In2Al5As6Sb [R3m] by WC => calculated energy gap 0.00 eV
La5As4P [I4/mmm] by SCAN+rVV10 => calculated energy gap 0.00 eV